Relaxed structures from a DFT study of these cases:
- a 2-atom Sn cluster on bare CoSi2(111), ending in a Si-Co-Si trilayer
- a single Sn adatom on bare CoSi2(111), ending in a Si-Co-Si trilayer
- a 3-atom Sn cluster on bare CoSi2(111), ending in a Si-Co-Si trilayer
- a 4-atom Sn cluster on bare CoSi2(111), ending in a Si-Co-Si trilayer
- a 5-atom Sn cluster on bare CoSi2(111), ending in a Si-Co-Si trilayer
- a 6-atom Sn cluster on bare CoSi2(111), ending in a Si-Co-Si trilayer

They can include metastable forms and reference structures, such as a clean host or a free molecule. Learned potentials proposed many of the starting structures, and made any amorphous part.

A slab (Co27Si54Sn), relaxed in r2SCAN+rVV10 with the first 27 atoms held:
82
Lattice="11.2586 0 0 -5.6293 9.7502 0 0 0 26.1" pbc="T T F"
Si 0 0 2
Si 3.753 0 2
Si 7.506 0 2
Si -1.876 3.25 2
Si 1.876 3.25 2
Si 5.629 3.25 2
Si -3.753 6.5 2
Si 0 6.5 2
Si 3.753 6.5 2
Co 0 2.167 2.766
Co 3.753 2.167 2.766
Co 7.506 2.167 2.766
Co -1.876 5.417 2.766
Co 1.876 5.417 2.766
Co 5.629 5.417 2.766
Co -3.753 8.667 2.766
Co 0 8.667 2.766
Co 3.753 8.667 2.766
Si 1.876 1.083 3.532
Si 5.629 1.083 3.532
Si 9.382 1.083 3.532
Si 0 4.333 3.532
Si 3.753 4.333 3.532
Si 7.506 4.333 3.532
Si -1.876 7.584 3.532
Si 1.876 7.584 3.532
Si 5.629 7.584 3.532
Si 0.001 2.166 5.029
Si 3.754 2.166 5.031
Si 7.507 2.166 5.029
Si -1.875 5.404 5.038
Si 1.878 5.416 5.031
Si 5.63 5.416 5.031
Si -3.762 8.672 5.038
Si 0.012 8.672 5.038
Si 3.754 8.666 5.029
Co 9.384 1.082 5.842
Co 3.754 4.332 5.837
Co -1.875 7.583 5.822
Co 1.876 1.094 5.858
Co 5.632 1.093 5.859
Co 0.01 4.326 5.859
Co 7.498 4.326 5.859
Co 1.888 7.578 5.859
Co 5.62 7.579 5.858
Si 7.511 0.001 6.653
Si 11.257 0.001 6.654
Si 1.876 3.248 6.681
Si 5.633 3.248 6.68
Si 9.384 3.245 6.653
Si -3.749 6.5 6.652
Si -0.001 6.5 6.652
Si 3.754 6.501 6.681
Si -1.875 9.747 6.652
Si 9.385 1.081 8.14
Si 3.755 4.332 8.071
Si -1.874 7.582 8.108
Si 1.875 1.091 8.155
Si 5.636 1.091 8.155
Si 0.009 4.324 8.156
Si 7.502 4.324 8.155
Si 1.889 7.58 8.156
Si 5.622 7.581 8.155
Co -1.874 3.248 8.942
Co -3.725 6.513 8.943
Co -0.023 6.513 8.944
Co -5.627 9.748 8.943
Co -1.874 9.718 8.943
Co 1.879 9.749 8.942
Co 1.931 3.278 9.016
Co 5.581 3.278 9.016
Co 3.756 6.439 9.016
Si 3.756 2.064 9.61
Si -0.002 2.163 9.615
Si 7.512 2.163 9.615
Si -1.874 5.41 9.615
Si 1.792 5.465 9.611
Si 5.719 5.465 9.61
Si -3.754 8.667 9.616
Si 0.007 8.667 9.615
Si 3.755 8.67 9.615
Sn 3.756 4.331 11.255

A slab (Co27Si54Sn), relaxed in RPBE with the first 27 atoms held:
82
Lattice="11.2586 0 0 -5.6293 9.7502 0 0 0 26.1" pbc="T T F"
Si 0 0 2
Si 3.753 0 2
Si 7.506 0 2
Si -1.876 3.25 2
Si 1.876 3.25 2
Si 5.629 3.25 2
Si -3.753 6.5 2
Si 0 6.5 2
Si 3.753 6.5 2
Co 0 2.167 2.766
Co 3.753 2.167 2.766
Co 7.506 2.167 2.766
Co -1.876 5.417 2.766
Co 1.876 5.417 2.766
Co 5.629 5.417 2.766
Co -3.753 8.667 2.766
Co 0 8.667 2.766
Co 3.753 8.667 2.766
Si 1.876 1.083 3.532
Si 5.629 1.083 3.532
Si 9.382 1.083 3.532
Si 0 4.333 3.532
Si 3.753 4.333 3.532
Si 7.506 4.333 3.532
Si -1.876 7.584 3.532
Si 1.876 7.584 3.532
Si 5.629 7.584 3.532
Si 0 2.167 5.059
Si 3.753 2.167 5.059
Si 7.506 2.167 5.059
Si -1.877 5.405 5.067
Si 1.877 5.417 5.059
Si 5.629 5.417 5.059
Si -3.764 8.673 5.067
Si 0.01 8.673 5.067
Si 3.753 8.667 5.059
Co 1.876 1.095 5.938
Co 5.629 1.095 5.938
Co 9.382 1.083 5.918
Co 0.01 4.327 5.938
Co 3.753 4.333 5.914
Co 7.496 4.327 5.938
Co -1.877 7.584 5.887
Co 1.886 7.578 5.938
Co 5.619 7.578 5.938
Si 7.508 0.002 6.779
Si 11.255 0.002 6.779
Si 1.876 3.25 6.799
Si 5.63 3.25 6.799
Si 9.382 3.247 6.779
Si -3.749 6.503 6.773
Si -0.005 6.503 6.773
Si 3.753 6.501 6.799
Si -1.877 9.745 6.773
Si 3.753 4.333 8.193
Si -1.877 7.583 8.208
Si 1.872 1.093 8.281
Si 5.633 1.093 8.28
Si 9.382 1.083 8.258
Si 0.006 4.325 8.281
Si 7.499 4.325 8.28
Si 1.886 7.582 8.281
Si 5.619 7.582 8.281
Co 7.507 0.001 9.122
Co 11.257 0.001 9.122
Co 9.382 3.248 9.122
Co -3.714 6.523 9.115
Co -0.039 6.523 9.115
Co -1.877 9.705 9.115
Co 1.935 3.284 9.204
Co 5.571 3.284 9.204
Co 3.753 6.433 9.204
Si 3.753 2.044 9.821
Si -0.003 2.165 9.829
Si 7.508 2.165 9.829
Si -1.877 5.404 9.84
Si 1.769 5.479 9.821
Si 5.736 5.478 9.821
Si -3.764 8.673 9.84
Si 0.011 8.673 9.84
Si 3.752 8.67 9.829
Sn 3.753 4.333 11.487

A slab (Co27Si54Sn2), relaxed in r2SCAN+rVV10 with the first 27 atoms held:
83
Lattice="11.2586 0 0 -5.6293 9.7502 0 0 0 26.1" pbc="T T F"
Si 0 0 2
Si 3.753 0 2
Si 7.506 0 2
Si -1.876 3.25 2
Si 1.876 3.25 2
Si 5.629 3.25 2
Si -3.753 6.5 2
Si 0 6.5 2
Si 3.753 6.5 2
Co 0 2.167 2.766
Co 3.753 2.167 2.766
Co 7.506 2.167 2.766
Co -1.876 5.417 2.766
Co 1.876 5.417 2.766
Co 5.629 5.417 2.766
Co -3.753 8.667 2.766
Co 0 8.667 2.766
Co 3.753 8.667 2.766
Si 1.876 1.083 3.532
Si 5.629 1.083 3.532
Si 9.382 1.083 3.532
Si 0 4.333 3.532
Si 3.753 4.333 3.532
Si 7.506 4.333 3.532
Si -1.876 7.584 3.532
Si 1.876 7.584 3.532
Si 5.629 7.584 3.532
Si 0 2.169 5.031
Si 3.755 2.167 5.038
Si 7.513 2.161 5.029
Si -1.875 5.417 5.029
Si 1.883 5.425 5.03
Si 5.629 5.424 5.029
Si -3.75 8.665 5.031
Si 0.011 8.667 5.03
Si 3.753 8.666 5.027
Co 9.389 1.074 5.843
Co 0.009 4.343 5.849
Co 7.5 4.329 5.83
Co -1.862 7.586 5.848
Co 5.625 7.593 5.843
Co 1.876 1.082 5.873
Co 5.635 1.079 5.862
Co 3.753 4.339 5.862
Co 1.881 7.585 5.858
Si -1.877 3.25 6.626
Si 5.635 3.252 6.637
Si -3.752 6.498 6.625
Si 0.005 6.502 6.647
Si 7.515 0.002 6.656
Si 1.876 3.252 6.657
Si 3.76 6.506 6.656
Si -1.874 9.748 6.657
Si 5.626 9.748 6.667
Si 9.393 1.094 8.13
Si 0.005 4.324 8.13
Si 7.522 4.341 8.114
Si -1.881 7.591 8.13
Si 1.883 7.586 8.147
Si 5.645 7.586 8.129
Si 1.883 1.086 8.163
Si 5.627 1.083 8.152
Si 3.753 4.33 8.152
Co -1.862 3.253 8.918
Co 5.642 3.256 8.924
Co -3.741 6.51 8.915
Co 0.004 0.001 8.977
Co 7.518 0.012 8.956
Co 1.87 3.252 8.965
Co -0.01 6.493 8.952
Co 3.771 6.503 8.957
Co -1.877 9.742 8.964
Si 0 2.16 9.628
Si 3.765 2.172 9.581
Si 7.497 2.161 9.608
Si -1.875 5.417 9.619
Si 1.891 5.429 9.572
Si 5.623 5.411 9.61
Si -3.758 8.668 9.628
Si 0.019 8.671 9.572
Si 3.754 8.666 9.582
Sn 9.268 3.286 11.531
Sn 7.472 6.384 11.527

A slab (Co27Si54Sn2), relaxed in r2SCAN+rVV10 with the first 27 atoms held:
83
Lattice="11.2586 0 0 -5.6293 9.7502 0 0 0 26.1" pbc="T T F"
Si 0 0 2
Si 3.753 0 2
Si 7.506 0 2
Si -1.876 3.25 2
Si 1.876 3.25 2
Si 5.629 3.25 2
Si -3.753 6.5 2
Si 0 6.5 2
Si 3.753 6.5 2
Co 0 2.167 2.766
Co 3.753 2.167 2.766
Co 7.506 2.167 2.766
Co -1.876 5.417 2.766
Co 1.876 5.417 2.766
Co 5.629 5.417 2.766
Co -3.753 8.667 2.766
Co 0 8.667 2.766
Co 3.753 8.667 2.766
Si 1.876 1.083 3.532
Si 5.629 1.083 3.532
Si 9.382 1.083 3.532
Si 0 4.333 3.532
Si 3.753 4.333 3.532
Si 7.506 4.333 3.532
Si -1.876 7.584 3.532
Si 1.876 7.584 3.532
Si 5.629 7.584 3.532
Si 0 2.164 5.022
Si 3.752 2.164 5.023
Si 7.507 2.164 5.022
Si -1.879 5.405 5.03
Si 1.877 5.406 5.031
Si 5.629 5.418 5.025
Si -3.762 8.671 5.029
Si 0 8.673 5.037
Si 3.765 8.672 5.03
Co -1.89 7.577 5.836
Co 1.891 7.58 5.836
Co 1.875 1.091 5.858
Co 5.63 1.1 5.869
Co 9.384 1.093 5.86
Co -0.001 4.318 5.867
Co 3.761 4.326 5.851
Co 7.496 4.325 5.851
Co 5.631 7.577 5.874
Si 0.001 6.505 6.635
Si 0 0.006 6.659
Si 1.874 3.245 6.675
Si 5.628 3.244 6.687
Si 9.383 3.246 6.676
Si -3.751 6.5 6.674
Si 3.752 6.501 6.672
Si -1.879 9.746 6.651
Si 1.88 9.748 6.652
Si 3.755 4.323 8.087
Si 7.498 4.319 8.087
Si -1.889 7.585 8.119
Si 1.891 7.589 8.118
Si 1.869 1.091 8.152
Si 5.629 1.084 8.16
Si 9.39 1.094 8.154
Si 0 4.319 8.156
Si 5.632 7.595 8.164
Co 0.004 6.539 8.915
Co -1.88 9.723 8.942
Co 1.88 9.726 8.946
Co 0.001 0.001 8.957
Co 1.919 3.276 9.015
Co 9.337 3.28 9.019
Co 3.733 6.46 9.014
Co 7.53 6.455 9.018
Co 5.626 3.296 9.097
Si 5.63 5.491 9.547
Si 3.751 2.068 9.598
Si 7.505 2.072 9.601
Si -0.001 2.158 9.614
Si -1.772 5.47 9.583
Si 1.784 5.466 9.575
Si -3.752 8.674 9.619
Si 0 8.672 9.612
Si 3.752 8.676 9.618
Sn 3.669 4.321 11.236
Sn 7.595 4.332 11.239

A slab (Co27Si54Sn2), relaxed in r2SCAN+rVV10 with the first 27 atoms held:
83
Lattice="11.2586 0 0 -5.6293 9.7502 0 0 0 26.1" pbc="T T F"
Si 0 0 2
Si 3.753 0 2
Si 7.506 0 2
Si -1.876 3.25 2
Si 1.876 3.25 2
Si 5.629 3.25 2
Si -3.753 6.5 2
Si 0 6.5 2
Si 3.753 6.5 2
Co 0 2.167 2.766
Co 3.753 2.167 2.766
Co 7.506 2.167 2.766
Co -1.876 5.417 2.766
Co 1.876 5.417 2.766
Co 5.629 5.417 2.766
Co -3.753 8.667 2.766
Co 0 8.667 2.766
Co 3.753 8.667 2.766
Si 1.876 1.083 3.532
Si 5.629 1.083 3.532
Si 9.382 1.083 3.532
Si 0 4.333 3.532
Si 3.753 4.333 3.532
Si 7.506 4.333 3.532
Si -1.876 7.584 3.532
Si 1.876 7.584 3.532
Si 5.629 7.584 3.532
Si -0.009 2.173 5.029
Si 3.762 2.174 5.03
Si 7.508 2.168 5.022
Si -1.875 5.404 5.029
Si 1.875 5.416 5.024
Si 5.632 5.417 5.022
Si -3.758 8.664 5.037
Si 0.01 8.671 5.031
Si 3.754 8.669 5.023
Co 1.874 1.099 5.836
Co -1.866 7.572 5.836
Co 5.642 1.091 5.867
Co 9.374 1.08 5.859
Co 0.007 4.336 5.875
Co 3.755 4.346 5.851
Co 7.499 4.327 5.859
Co 1.887 7.58 5.851
Co 5.615 7.575 5.869
Si -1.88 9.747 6.634
Si 0.001 0.004 6.651
Si 7.509 0.004 6.675
Si 1.878 3.249 6.675
Si 9.377 3.246 6.659
Si 5.633 3.251 6.676
Si -3.749 6.498 6.652
Si -0.001 6.5 6.673
Si 3.757 6.504 6.687
Si 1.867 1.094 8.119
Si 3.761 4.346 8.087
Si -1.874 7.568 8.118
Si 1.887 7.586 8.087
Si 5.642 1.091 8.156
Si 9.37 1.085 8.153
Si -0.009 4.326 8.164
Si 7.501 4.321 8.153
Si 5.629 7.583 8.159
Co 0.021 0.016 8.943
Co -3.73 6.508 8.945
Co -1.91 9.729 8.913
Co 9.381 3.249 8.957
Co 1.926 3.252 9.018
Co 5.582 3.274 9.018
Co 0.025 6.538 9.015
Co 1.874 9.699 9.016
Co 3.713 6.479 9.096
Si 1.813 5.38 9.548
Si 3.758 2.051 9.58
Si -0.006 2.163 9.619
Si 7.513 2.172 9.614
Si -1.885 5.413 9.618
Si 5.712 5.464 9.6
Si -3.757 8.664 9.611
Si -0.092 8.724 9.574
Si 3.837 8.717 9.599
Sn 3.801 4.253 11.238
Sn 1.836 7.667 11.237

A slab (Co27Si54Sn2), relaxed in RPBE with the first 27 atoms held:
83
Lattice="11.2586 0 0 -5.6293 9.7502 0 0 0 26.1" pbc="T T F"
Si 0 0 2
Si 3.753 0 2
Si 7.506 0 2
Si -1.876 3.25 2
Si 1.876 3.25 2
Si 5.629 3.25 2
Si -3.753 6.5 2
Si 0 6.5 2
Si 3.753 6.5 2
Co 0 2.167 2.766
Co 3.753 2.167 2.766
Co 7.506 2.167 2.766
Co -1.876 5.417 2.766
Co 1.876 5.417 2.766
Co 5.629 5.417 2.766
Co -3.753 8.667 2.766
Co 0 8.667 2.766
Co 3.753 8.667 2.766
Si 1.876 1.083 3.532
Si 5.629 1.083 3.532
Si 9.382 1.083 3.532
Si 0 4.333 3.532
Si 3.753 4.333 3.532
Si 7.506 4.333 3.532
Si -1.876 7.584 3.532
Si 1.876 7.584 3.532
Si 5.629 7.584 3.532
Si 0 2.167 5.059
Si 3.754 2.167 5.067
Si 7.512 2.166 5.064
Si -1.874 5.418 5.058
Si 1.877 5.422 5.06
Si 5.632 5.422 5.063
Si -3.752 8.666 5.059
Si 0.005 8.665 5.06
Si 3.753 8.666 5.06
Co 1.874 1.082 5.936
Co 5.634 1.079 5.932
Co 9.388 1.078 5.922
Co 0.003 4.336 5.919
Co 3.752 4.339 5.932
Co 7.507 4.334 5.921
Co -1.873 7.584 5.919
Co 1.877 7.584 5.927
Co 5.628 7.591 5.922
Si 7.512 0 6.777
Si -1.876 3.248 6.771
Si 1.873 3.25 6.777
Si 5.633 3.252 6.755
Si -3.755 6.502 6.772
Si -0.002 6.499 6.773
Si 3.756 6.506 6.776
Si -1.878 9.747 6.778
Si 5.624 9.747 6.794
Si 0.006 4.324 8.248
Si -1.882 7.593 8.248
Si 1.88 1.085 8.267
Si 5.62 1.077 8.267
Si 9.389 1.093 8.261
Si 3.743 4.328 8.267
Si 7.531 4.348 8.263
Si 1.87 7.58 8.263
Si 5.641 7.585 8.262
Co 7.508 0.008 9.123
Co 1.867 3.249 9.137
Co -1.847 3.252 9.124
Co 5.637 3.254 9.083
Co -3.737 6.525 9.126
Co -0.022 6.487 9.125
Co 3.761 6.498 9.122
Co -1.882 9.742 9.137
Co 11.257 0 9.155
Si 3.754 2.167 9.795
Si 7.49 2.155 9.82
Si 1.877 5.429 9.802
Si 5.611 5.408 9.819
Si 0.011 8.661 9.802
Si 3.742 8.661 9.8
Si 0.014 2.15 9.859
Si -1.874 5.418 9.88
Si -3.761 8.688 9.858
Sn 9.155 3.308 11.824
Sn 7.443 6.272 11.825

A slab (Co27Si54Sn3), relaxed in r2SCAN+rVV10 with the first 27 atoms held:
84
Lattice="11.2586 0 0 -5.6293 9.7502 0 0 0 26.1" pbc="T T F"
Si 0 0 2
Si 3.753 0 2
Si 7.506 0 2
Si -1.876 3.25 2
Si 1.876 3.25 2
Si 5.629 3.25 2
Si -3.753 6.5 2
Si 0 6.5 2
Si 3.753 6.5 2
Co 0 2.167 2.766
Co 3.753 2.167 2.766
Co 7.506 2.167 2.766
Co -1.876 5.417 2.766
Co 1.876 5.417 2.766
Co 5.629 5.417 2.766
Co -3.753 8.667 2.766
Co 0 8.667 2.766
Co 3.753 8.667 2.766
Si 1.876 1.083 3.532
Si 5.629 1.083 3.532
Si 9.382 1.083 3.532
Si 0 4.333 3.532
Si 3.753 4.333 3.532
Si 7.506 4.333 3.532
Si -1.876 7.584 3.532
Si 1.876 7.584 3.532
Si 5.629 7.584 3.532
Si 0.001 2.166 5.049
Si 3.753 2.165 5.04
Si 7.498 2.166 5.045
Si -1.879 5.424 5.045
Si 1.879 5.421 5.046
Si 5.63 5.416 5.04
Si -3.752 8.667 5.04
Si -0.009 8.672 5.047
Si 3.75 8.662 5.046
Co 1.877 1.083 5.848
Co 5.621 1.083 5.849
Co 9.375 1.078 5.842
Co 0.001 4.342 5.842
Co 3.75 4.335 5.842
Co 7.503 4.335 5.844
Co -1.88 7.591 5.849
Co 1.869 7.588 5.845
Co 5.626 7.585 5.842
Si 7.494 0.004 6.629
Si 11.254 0.002 6.624
Si 1.872 3.252 6.624
Si 5.622 3.253 6.623
Si 9.376 3.254 6.589
Si -0.01 6.508 6.629
Si 3.745 6.504 6.609
Si 7.499 6.505 6.623
Si 3.748 0.003 6.651
Si 1.868 1.088 8.136
Si 5.619 1.097 8.145
Si 9.392 1.075 8.132
Si 0.012 4.329 8.132
Si 3.74 4.324 8.126
Si 7.49 4.342 8.131
Si -1.894 7.586 8.145
Si 1.863 7.591 8.14
Si 5.631 7.599 8.125
Co 7.497 0.013 8.939
Co 1.881 3.253 8.939
Co 5.609 3.256 8.939
Co 9.379 3.252 8.874
Co -0.016 6.501 8.939
Co 3.746 6.504 8.907
Co 7.49 6.515 8.939
Co 5.629 9.745 8.938
Co 3.748 0.003 8.971
Si -0.012 2.174 9.554
Si 3.713 2.15 9.612
Si 7.54 2.157 9.587
Si -1.851 5.391 9.587
Si 1.864 5.427 9.558
Si 5.591 5.439 9.565
Si -3.759 8.71 9.612
Si -0.008 8.671 9.569
Si 3.737 8.672 9.558
Sn 5.755 3.345 11.468
Sn 7.487 6.344 11.468
Sn 7.044 4.6 13.63

A slab (Co27Si54Sn3), relaxed in r2SCAN+rVV10 with the first 27 atoms held:
84
Lattice="11.2586 0 0 -5.6293 9.7502 0 0 0 26.1" pbc="T T F"
Si 0 0 2
Si 3.753 0 2
Si 7.506 0 2
Si -1.876 3.25 2
Si 1.876 3.25 2
Si 5.629 3.25 2
Si -3.753 6.5 2
Si 0 6.5 2
Si 3.753 6.5 2
Co 0 2.167 2.766
Co 3.753 2.167 2.766
Co 7.506 2.167 2.766
Co -1.876 5.417 2.766
Co 1.876 5.417 2.766
Co 5.629 5.417 2.766
Co -3.753 8.667 2.766
Co 0 8.667 2.766
Co 3.753 8.667 2.766
Si 1.876 1.083 3.532
Si 5.629 1.083 3.532
Si 9.382 1.083 3.532
Si 0 4.333 3.532
Si 3.753 4.333 3.532
Si 7.506 4.333 3.532
Si -1.876 7.584 3.532
Si 1.876 7.584 3.532
Si 5.629 7.584 3.532
Si 0.001 2.168 5.033
Si 3.753 2.166 5.028
Si 7.507 2.166 5.029
Si -1.873 5.415 5.033
Si 1.875 5.415 5.033
Si 5.63 5.416 5.034
Si -3.753 8.666 5.034
Si 0.001 8.666 5.029
Si 3.754 8.666 5.034
Co 1.872 1.087 5.849
Co 5.629 1.083 5.832
Co 9.388 1.087 5.849
Co 3.747 4.335 5.849
Co 7.513 4.335 5.849
Co -1.875 7.576 5.849
Co 1.876 7.576 5.849
Co 0.001 4.333 5.86
Co 5.63 7.583 5.859
Si 3.76 0.003 6.645
Si 7.5 0.003 6.644
Si 1.88 3.248 6.642
Si 5.63 3.242 6.644
Si 9.379 3.248 6.641
Si 0 6.503 6.641
Si 0.001 -0.001 6.668
Si -3.753 6.5 6.667
Si 3.753 6.5 6.668
Si 1.878 1.065 8.139
Si 5.63 1.083 8.123
Si 9.383 1.065 8.139
Si 3.769 4.341 8.139
Si 7.492 4.34 8.139
Si -1.89 7.592 8.139
Si 1.892 7.592 8.138
Si 5.63 7.583 8.146
Si 0.001 4.332 8.153
Co 1.894 3.24 8.938
Co 9.367 3.24 8.936
Co 5.63 3.272 8.928
Co 0.001 6.518 8.936
Co -1.895 9.738 8.928
Co 1.897 9.738 8.926
Co 3.759 6.502 8.978
Co 7.502 6.502 8.978
Co 5.63 9.744 8.978
Si 0.001 2.165 9.558
Si 3.762 2.161 9.644
Si 7.499 2.161 9.642
Si -1.876 5.416 9.557
Si 1.878 5.416 9.557
Si 5.63 5.419 9.635
Si -3.754 8.665 9.635
Si 0.001 8.675 9.642
Si 3.756 8.665 9.637
Sn 4.003 0.14 11.633
Sn 7.264 0.14 11.63
Sn 5.633 2.964 11.632

A slab (Co27Si54Sn3), relaxed in r2SCAN+rVV10 with the first 27 atoms held:
84
Lattice="11.2586 0 0 -5.6293 9.7502 0 0 0 26.1" pbc="T T F"
Si 0 0 2
Si 3.753 0 2
Si 7.506 0 2
Si -1.876 3.25 2
Si 1.876 3.25 2
Si 5.629 3.25 2
Si -3.753 6.5 2
Si 0 6.5 2
Si 3.753 6.5 2
Co 0 2.167 2.766
Co 3.753 2.167 2.766
Co 7.506 2.167 2.766
Co -1.876 5.417 2.766
Co 1.876 5.417 2.766
Co 5.629 5.417 2.766
Co -3.753 8.667 2.766
Co 0 8.667 2.766
Co 3.753 8.667 2.766
Si 1.876 1.083 3.532
Si 5.629 1.083 3.532
Si 9.382 1.083 3.532
Si 0 4.333 3.532
Si 3.753 4.333 3.532
Si 7.506 4.333 3.532
Si -1.876 7.584 3.532
Si 1.876 7.584 3.532
Si 5.629 7.584 3.532
Si 0.003 2.16 5.021
Si 3.755 2.165 5.029
Si 7.505 2.173 5.03
Si -1.875 5.414 5.022
Si 1.877 5.401 5.032
Si 5.63 5.417 5.026
Si -3.751 8.669 5.021
Si -0.006 8.666 5.035
Si 3.777 8.679 5.035
Co 1.894 7.587 5.812
Co 1.879 1.081 5.851
Co 5.629 1.088 5.876
Co 9.384 1.108 5.86
Co -0.012 4.314 5.852
Co 3.76 4.326 5.867
Co 7.507 4.339 5.852
Co -1.892 7.579 5.856
Co 5.65 7.579 5.867
Si 0.001 0.004 6.64
Si 0.007 6.498 6.606
Si 3.76 6.505 6.643
Si -1.882 9.747 6.638
Si 1.885 9.746 6.625
Si 1.876 3.248 6.652
Si -1.877 3.261 6.687
Si 5.631 3.254 6.676
Si -3.748 6.505 6.689
Si 1.879 1.103 8.139
Si 9.395 1.112 8.145
Si 0.007 4.319 8.133
Si 7.496 4.348 8.076
Si -1.873 7.569 8.136
Si 1.893 7.579 8.082
Si 5.615 1.094 8.167
Si 3.76 4.32 8.152
Si 5.654 7.583 8.158
Co -0.004 0.021 8.93
Co 0.059 6.482 8.872
Co 3.737 6.518 8.945
Co -1.886 9.739 8.93
Co 1.882 9.716 8.917
Co 1.875 3.257 8.96
Co 5.682 3.277 9.038
Co 9.326 3.321 9.068
Co 7.517 6.43 9.096
Si 7.516 2.053 9.54
Si -0.004 2.174 9.599
Si 3.745 2.17 9.584
Si 1.905 5.415 9.627
Si -1.754 5.496 9.649
Si 5.531 5.464 9.582
Si -3.793 8.703 9.592
Si 0.011 8.677 9.571
Si 3.769 8.671 9.566
Sn 7.464 4.211 11.188
Sn 0.134 6.771 11.545
Sn -2.999 7.177 11.682

A slab (Co27Si54Sn3, net moment 0.5 μB), relaxed in r2SCAN+rVV10 with the first 27 atoms held:
84
Lattice="11.2586 0 0 -5.6293 9.7502 0 0 0 26.1" pbc="T T F"
Si 0 0 2
Si 3.753 0 2
Si 7.506 0 2
Si -1.876 3.25 2
Si 1.876 3.25 2
Si 5.629 3.25 2
Si -3.753 6.5 2
Si 0 6.5 2
Si 3.753 6.5 2
Co 0 2.167 2.766
Co 3.753 2.167 2.766
Co 7.506 2.167 2.766
Co -1.876 5.417 2.766
Co 1.876 5.417 2.766
Co 5.629 5.417 2.766
Co -3.753 8.667 2.766
Co 0 8.667 2.766
Co 3.753 8.667 2.766
Si 1.876 1.083 3.532
Si 5.629 1.083 3.532
Si 9.382 1.083 3.532
Si 0 4.333 3.532
Si 3.753 4.333 3.532
Si 7.506 4.333 3.532
Si -1.876 7.584 3.532
Si 1.876 7.584 3.532
Si 5.629 7.584 3.532
Si 0.003 2.165 5.036
Si 3.754 2.164 5.027
Si 7.499 2.161 5.034
Si -1.875 5.426 5.034
Si 1.883 5.424 5.031
Si 5.631 5.416 5.024
Si -3.75 8.667 5.027
Si -0.005 8.67 5.031
Si 3.75 8.658 5.031
Co 9.378 1.073 5.849
Co 0.007 4.342 5.849
Co 1.881 1.081 5.856
Co 5.624 1.079 5.856
Co 3.755 4.333 5.85
Co 7.508 4.332 5.852
Co -1.875 7.59 5.856
Co 1.873 7.585 5.852
Co 5.63 7.582 5.85
Si -1.875 3.249 6.614
Si 3.752 6.5 6.645
Si 1.882 3.247 6.656
Si 5.629 3.247 6.651
Si -3.75 6.502 6.651
Si -0.001 6.505 6.663
Si -5.624 9.747 6.656
Si -1.873 9.748 6.684
Si 1.871 9.749 6.663
Si 1.872 1.086 8.141
Si 9.4 1.068 8.14
Si 0.022 4.325 8.14
Si 3.745 4.321 8.132
Si 7.499 4.337 8.141
Si 1.87 7.587 8.145
Si 5.636 7.597 8.132
Si 5.624 1.09 8.151
Si -1.885 7.585 8.151
Co -1.866 3.244 8.887
Co 3.755 6.499 8.937
Co 7.506 0.008 8.966
Co 1.891 3.248 8.963
Co 5.616 3.249 8.96
Co -3.759 6.512 8.96
Co -0.007 6.496 8.966
Co -5.62 9.739 8.963
Co -1.873 9.748 8.998
Si 3.721 2.143 9.649
Si 0.004 2.164 9.584
Si 7.558 2.151 9.612
Si -1.837 5.38 9.612
Si 1.879 5.419 9.594
Si 5.603 5.432 9.589
Si -3.748 8.706 9.649
Si 0.007 8.663 9.604
Si 3.752 8.664 9.594
Sn 5.773 3.334 11.487
Sn 7.506 6.334 11.487
Sn 7.177 4.523 13.616

A slab (Co27Si54Sn3), relaxed in RPBE with the first 27 atoms held:
84
Lattice="11.2586 0 0 -5.6293 9.7502 0 0 0 26.1" pbc="T T F"
Si 0 0 2
Si 3.753 0 2
Si 7.506 0 2
Si -1.876 3.25 2
Si 1.876 3.25 2
Si 5.629 3.25 2
Si -3.753 6.5 2
Si 0 6.5 2
Si 3.753 6.5 2
Co 0 2.167 2.766
Co 3.753 2.167 2.766
Co 7.506 2.167 2.766
Co -1.876 5.417 2.766
Co 1.876 5.417 2.766
Co 5.629 5.417 2.766
Co -3.753 8.667 2.766
Co 0 8.667 2.766
Co 3.753 8.667 2.766
Si 1.876 1.083 3.532
Si 5.629 1.083 3.532
Si 9.382 1.083 3.532
Si 0 4.333 3.532
Si 3.753 4.333 3.532
Si 7.506 4.333 3.532
Si -1.876 7.584 3.532
Si 1.876 7.584 3.532
Si 5.629 7.584 3.532
Si 0.002 2.164 5.048
Si 3.755 2.169 5.059
Si 7.504 2.174 5.059
Si -1.876 5.413 5.053
Si 1.875 5.402 5.061
Si 5.626 5.419 5.054
Si -3.751 8.666 5.055
Si -0.007 8.665 5.069
Si 3.775 8.681 5.067
Co 1.877 1.083 5.919
Co 9.383 1.114 5.936
Co -0.013 4.317 5.928
Co 3.759 4.331 5.944
Co 7.501 4.343 5.923
Co -1.889 7.573 5.947
Co 1.892 7.583 5.878
Co 5.629 1.088 5.952
Co 5.648 7.577 5.951
Si 0.012 6.496 6.74
Si 1.886 9.743 6.741
Si -0.003 0.006 6.758
Si -1.884 3.268 6.8
Si 1.873 3.251 6.767
Si 5.628 3.254 6.785
Si -3.749 6.505 6.808
Si 3.755 6.508 6.769
Si -1.885 9.747 6.753
Si 1.878 1.104 8.246
Si 7.487 4.346 8.189
Si 1.886 7.579 8.185
Si 5.617 1.098 8.287
Si 9.389 1.125 8.265
Si -0.006 4.319 8.255
Si 3.759 4.325 8.272
Si -1.871 7.552 8.284
Si 5.652 7.58 8.29
Co -0.006 0.029 9.092
Co 1.868 3.255 9.123
Co 0.079 6.472 9.062
Co 3.718 6.529 9.124
Co -1.89 9.741 9.089
Co 1.88 9.702 9.081
Co 5.687 3.284 9.217
Co 9.304 3.346 9.252
Co 7.52 6.408 9.291
Si 7.517 2.03 9.754
Si -0.023 2.183 9.803
Si 3.743 2.174 9.775
Si 5.504 5.474 9.811
Si -3.798 8.698 9.78
Si 0 8.68 9.784
Si 3.779 8.686 9.783
Si 1.919 5.392 9.857
Si -1.732 5.517 9.936
Sn 7.455 4.183 11.457
Sn 0.158 6.791 11.817
Sn -3.012 7.238 11.963
